DFT-r2SCAN run on U5O4S5 (#139) finished: density ρ = 9.02 g/cm^3, energy above the convex hull of competing phases = -19 meV per atom, atomisation energy per atom = 6.52 eV per atom, DOS at the Fermi level = 0.66 per eV per atom
DFT-r2SCAN run on BaPdTeO6 (#149) finished: density ρ = 5.63 g/cm^3, energy above the convex hull of competing phases = -63 meV per atom, atomisation energy per atom = 4.34 eV per atom
DFT-r2SCAN run on LiBiO3 (Pccn) finished: density ρ = 7.46 g/cm^3, energy above the convex hull of competing phases = -6 meV per atom, atomisation energy per atom = 3.82 eV per atom
DFT-r2SCAN run on Rh2Ga (Pnma) finished: density ρ = 11.10 g/cm^3, energy above the convex hull of competing phases = -2 meV per atom, atomisation energy per atom = 5.06 eV per atom, DOS at the Fermi level = 0.59 per eV per atom
DFT-r2SCAN run on TiN (#194), non-spin-polarized finished: density ρ = 5.38 g/cm^3, atomisation energy per atom = 6.64 eV per atom, DOS at the Fermi level = 0.322 per eV per atom; vs measured: TiN (cubic, Fm-3m): density = 5.4 g/cm³ (293 K), cohesive energy = 6.63 eV per atom (atomization energy from thermochemical data at 298 K)
DFT-r2SCAN run on NiZr2S4 (#12) finished: density ρ = 4.75 g/cm^3, energy above the convex hull of competing phases = 86 meV per atom, atomisation energy per atom = 5.46 eV per atom, DOS at the Fermi level = 0.27 per eV per atom
r²SCAN+U run on KLuMnWO6 (P21) finished: density ρ = 7.33 g/cm^3, energy above the convex hull of competing phases = 25 meV per atom
DFT-r2SCAN run on ThIr2O6 (P-31m) finished: density ρ = 10.03 g/cm^3, energy above the convex hull of competing phases = 208 meV per atom, atomisation energy per atom = 5.96 eV per atom, DOS at the Fermi level = 0.57 per eV per atom
DFT-r2SCAN run on Al28C21F (R3), no spin finished: density ρ = 3.00 g/cm^3, atomisation energy per atom = 5.47 eV per atom, DOS at the Fermi level = 0.153 per eV per atom
DFT-r2SCAN run on Mg12Pt60O (#5), non-spin-polarized finished: density ρ = 18.01 g/cm^3, atomisation energy per atom = 5.40 eV per atom, DOS at the Fermi level = 0.719 per eV per atom
DFT-r2SCAN run on Ta4GaSi (#97) finished: density ρ = 13.88 g/cm^3, energy above the convex hull of competing phases = 25 meV per atom, atomisation energy per atom = 7.01 eV per atom, DOS at the Fermi level = 0.48 per eV per atom
DFT-r2SCAN run on Gd8BiAl7O24 (P-1) finished: density ρ = 7.61 g/cm^3, energy above the convex hull of competing phases = 99 meV per atom, atomisation energy per atom = 6.54 eV per atom